| compound | symmetry | system | functional | remark | result |
|---|---|---|---|---|---|
| HfZrO4 | Pc | La on Zr's site next to W on Hf's site, polar orthorhombic phase, Hf and Zr in alternate (001) planes, charge 0, spin 1/2, about C1 symmetry, nucleus: Zr with 7 O at 2.03 to 2.26 Å, 3.46 Å from the atom with the most spin | DD-PBE0 on HSE06 geometries | not checked against measurements | quadrupolar coupling constant of ⁹¹Zr 24.4 MHz |
| alpha-Al2O3 | R-3c | Ca on Al's site next to Zr on Al's site, charge -1, spin 1/2, about C3 symmetry, nucleus: Zr with 6 O at 2.07 to 2.14 Å, part of the defect and with the most spin | hybrid DFT (HSE06) | not checked against measurements | quadrupolar coupling constant of ⁹¹Zr 10.5 MHz; η_EFG 0.00 |
| monoclinic ZrO2 | - | F–Ge complex (F_i–Ge_Zr), charge 0, spin 1/2, about C1 symmetry, nucleus: Zr with 8 O at 2.05 to 2.38 Å, 2.23 Å from the atom with the most spin | PBEsol on HSE06 geometries | a lower, rearranged state exists | quadrupolar coupling constant of ⁹¹Zr 26.2 MHz; spin density integrated over the atom's Voronoi cell -0.011 electrons |
| alpha-quartz SiO2 | P3_221, #154 | Zr–B complex (Zr_Si–B_Si), charge 0, spin 1/2, about C1 symmetry, nucleus: Zr with 5 O at 1.91 to 2.84 Å, part of the defect, 2.06 Å from the atom with the most spin | hybrid DFT (HSE06) | - | quadrupolar coupling constant of ⁹¹Zr 33.7 MHz; η_EFG 0.83; spin density integrated over the atom's Voronoi cell 0.003 electrons; p-orbital spin population in the atom's PAW sphere 0.002 electrons; d-projected spin magnetization within the atom's PAW sphere -0.003 electrons; f-projected spin magnetization within the atom's PAW sphere 0.001 electrons |
| tetragonal ZrSiO4 | I4_1/amd, #141 | H–F complex (H_i–F_O), charge +1, spin 1/2, about C1 symmetry, nucleus: Zr with 7 O at 2.12 to 2.49 Å and 1 F at 2.35 Å, with the most spin | r²SCAN on HSE06 geometries | not checked against measurements; this charge is never the stable one | quadrupolar coupling constant of ⁹¹Zr 51.3 MHz |